Crystal & Symmetry & System & Functional & Remark & Electron effective mass m* [m_e] \\
\hline
orthorhombic Zr2SrBaO6 & Pmm2, no. 25 & -0.75% (001) biaxial strain & LAK & - & 0.55 \\
W2Mo2SSe7 & P3m1 & -0.5% biaxial strain in the (0001) plane & GFN1-xTB (tight binding) & doubtful & 1.02 \\
trigonal Ga6In2Te3Se5 & P3m1, no. 156 & pressure: 2 GPa & DFT (LDA) & doubtful: the gap is so narrow that the bands may be inverted & 0.06 \\
monoclinic Al2GaIn2P5 & Cm, no. 8 & - & DFT-PBEsol & doubtful & 0.34 \\
tetragonal ZrTiBa2O6 & P4/mmm, no. 123 & [100] axis strained uniaxially by -1% & DFT (r2SCAN) & - & 0.67 \\
WMoS4 & R3m & +3% biaxial strain in the (0001) plane & DFT (LDA) & doubtful: the gap is so narrow that the bands may be inverted & 0.58 \\
monoclinic VTa3N4O4 & Cm, no. 8 & - & DFT-PBEsol & - & 1.16 \\
tetragonal SnHfSi2O8 & I-4m2, no. 119 & - & MS2 & - & 0.41 \\
rhombohedral AlGa5N6 & R3, no. 146 & [0001] axis strained uniaxially by +0.5% & DFT-PBEsol & - & 0.20 \\
cubic ZrCaO3 & Pm-3m, no. 221 & at the lattice parameters of SrZrO3 & DFT (r2SCAN) & - & 0.54 \\
trigonal YLuO3 & P3m1, no. 156 & - & DFT-PBEsol & - & 0.80 \\
orthorhombic TaBiBa2O6 & Pmm2, no. 25 & at the lattice parameters of Pb2BiTaO6 & DFT-PBEsol & - & 0.90 \\
cubic NiScSb & F-43m, no. 216 & at the lattice parameters of ScPtSb & DFT-PBE & doubtful: the gap is so narrow that the bands may be inverted & 0.89 \\
orthorhombic TiSi2O6 & C222, no. 21 & - & DFT-PBEsol & doubtful & 3.16 \\
orthorhombic CdCl2 & Ibam, no. 72 & - & r2SCAN+rVV10 & - & 0.42 \\
tetragonal ScKO2 & I41/amd, no. 141 & - & DFT (r2SCAN) & - & 0.84 \\